| Formula | Symmetry | System | Theory | Remark | Net spin moment of the cell [μB] | Largest spin moment on one atom [μB] |
|---|---|---|---|---|---|---|
| WMoS2Te2 | P-6m2 | As at the S position, substituted fraction x = 1/8 | r²SCAN+rVV10 | doubtful | 0.248 | 0.036 |
| In2Ga2AlP5 | Cm | Ru at the Ga position (site 1 of 2), substituted fraction x = 1/6 | r²SCAN0 | - | 1 | 0.690 |
| Rb2K2OBr2 | Imm2 | Ba substituting for K (6-fold site), 25% Ba | WC | doubtful | 0.002 | 0.000 |
| K4HgP2 | R-3m | neutral P antisite on the Hg site, 28-atom host supercell | revTPSS | - | 1 | 0.159 |